When amorphous As40Se60 is calculated with r2SCAN (remark: a learned potential made the glass), the static k value is 10.8. When glassy Ga20Ge9Se40Te31 is calculated with r2SCAN (remark: a learned potential made the glass), the static k value is 17.4. We ran r2SCAN on glassy Ge0.5Ba0.38Nb0.12O1.68 (remark: a learned potential made the glass) and found that its static k value is 11.1. When glassy Al0.45Y0.24Si0.19Hf0.12OxNy (N/(N+O) = 0.19) is calculated with r2SCAN (remark: a learned potential made the glass), the static k value is 12.1. When glassy Si0.7B0.3OxNy (N/(N+O) = 0.31) is calculated with r2SCAN (remark: a learned potential made the glass), the static k value is 4.78. We ran r2SCAN on glassy Si0.5Al0.29Hf0.21O1.855 (remark: a learned potential made the glass) and found that its static k value is 6.88. We ran r2SCAN on glassy Sn0.5Al0.37Zn0.13O1.685 (remark: a learned potential made the glass) and found that its static k value is 13.0. We ran r2SCAN on amorphous Ge26Ga11Te63 (remark: a learned potential made the glass) and found that its static k value is 23.1. When glassy Ge0.25Se0.75 is calculated with r2SCAN (remark: a learned potential made the glass), the static k value is 8.15. We ran r2SCAN on glassy Ta0.6Hf0.4O2.3 (remark: a learned potential made the glass) and found that its static k value is 19.3. When glassy Al0.43Ba0.39Si0.18OxNy (N/(N+O) = 0.34) is calculated with r2SCAN (remark: a learned potential made the glass), the static k value is 12.4. We ran r2SCAN on amorphous Zr36Al34Hf30 oxide (remark: a learned potential made the glass) and found that its static k value is 18.2. We ran r2SCAN on glassy Al0.58Si0.42OxNy (N/(N+O) = 0.25) (remark: a learned potential made the glass) and found that its static k value is 7.66. When amorphous Si81Na19 oxide is calculated with r2SCAN (remark: a learned potential made the glass), the static k value is 4.76. We ran r2SCAN on glassy Y0.67Lu0.23Si0.1O1.55 (remark: a learned potential made the glass) and found that its static k value is 17.5. When amorphous Ge45S55 is calculated with r2SCAN (remark: a learned potential made the glass), the static k value is 15.0.